Pt2ZnGe2 (P-3m1) by PBEsol => DOS within ~0.2 eV of E_F 0.435 states/eV per atom, second-order elastic constant C11 152.7 GPa, second-order elastic constant C12 147.2 GPa, second-order elastic constant C13 122.4 GPa, second-order elastic constant C33 195.4 GPa, second-order elastic constant C44 32.43 GPa
Au₂Mn (I4/mmm, no. 139) by LDA (VWN) => DOS within ~0.2 eV of E_F 0.347 states/eV per atom, avg. Fermi velocity v_F 7.500 10⁵ m/s, spin polarisation of the electronic states near the Fermi level -6.59 %, max. atomic spin moment m_s 3.723 Bohr magnetons [measured: ordered moment 3 μB (CaC2 type, for Mn)]
NbGaF₃ (Pm3̄m, no. 221) by LDA => DOS within ~0.2 eV of E_F 1.096 states/eV per atom
FeCo₃Si₂ (C2/m, no. 12), at 2.5 GPa by PBEsol => DOS within ~0.2 eV of E_F 0.902 states/eV per atom, spin polarisation of the electronic states near the Fermi level -36.30 %, max. atomic spin moment m_s 2.405 Bohr magnetons
In₂Au₄SbAs (I4/mmm, no. 139) by PBEsol (remark: doubtful) => DOS within ~0.2 eV of E_F 0.446 states/eV per atom
Sc₂WMo (P4mm, no. 99) by SCAN => DOS within ~0.2 eV of E_F 0.695 states/eV per atom, avg. Fermi velocity v_F 3.497 10⁵ m/s
Ba2InSbP (P21/m), at 0.5 GPa by v2-sregTM => DOS within ~0.2 eV of E_F 0.468 states/eV per atom
V₃NiN (Pm3̄m, no. 221) by HSE06 (remark: doubtful: a missing or small moment may come from starting with too little spin, or none) => DOS within ~0.2 eV of E_F 0.397 states/eV per atom, Voigt–Reuss–Hill shear modulus 62.57 GPa, VRH Young's modulus 173.8 GPa, second-order elastic constant C11 376.0 GPa, second-order elastic constant C12 203.8 GPa, second-order elastic constant C44 50.43 GPa
V5In (Cmmm) by LDA => DOS within ~0.2 eV of E_F 0.770 states/eV per atom
Pt₂Tl₃ (P3̄m1, no. 164) by PBEsol => DOS within ~0.2 eV of E_F 0.225 states/eV per atom, Voigt–Reuss–Hill shear modulus 22.11 GPa, VRH Young's modulus 61.72 GPa, second-order elastic constant C11 112.2 GPa, second-order elastic constant C12 85.33 GPa, second-order elastic constant C13 83.26 GPa
LaLuAsBi (R3m, no. 160) by AM05 => DOS within ~0.2 eV of E_F 0.179 states/eV per atom, avg. Fermi velocity v_F 5.612 10⁵ m/s
nickel diselenide (NiSe₂) (P6₃/mmc, no. 194) by r2SCAN => DOS within ~0.2 eV of E_F 0.548 states/eV per atom
Mn₅Ga₂C₃ (R3̄m, no. 166) by r2SCAN => DOS within ~0.2 eV of E_F 0.440 states/eV per atom, spin polarisation of the electronic states near the Fermi level -36.19 %, max. atomic spin moment m_s 2.590 Bohr magnetons
WMoIrCu (Pmm2, no. 25), +1% uniaxial strain along [010] by PBEsol => DOS within ~0.2 eV of E_F 0.674 states/eV per atom, avg. Fermi velocity v_F 4.078 10⁵ m/s, strain energy 1.906 meV/atom, applied uniaxial stress (σ > 0 for tension) 4.330 GPa
MAX-phase Mo₂GaC, -1.6% uniaxial strain along [0001] by PBEsol => DOS within ~0.2 eV of E_F 0.558 states/eV per atom, strain energy 1.380 meV/atom, applied uniaxial stress (σ > 0 for tension) -2.424 GPa
TaPd₂Cu (I4/mmm, no. 139) by HSE06 => DOS within ~0.2 eV of E_F 0.383 states/eV per atom, avg. Fermi velocity v_F 3.007 10⁵ m/s, Voigt–Reuss–Hill shear modulus 76.33 GPa, VRH Young's modulus 204.6 GPa, second-order elastic constant C11 255.6 GPa, second-order elastic constant C12 206.1 GPa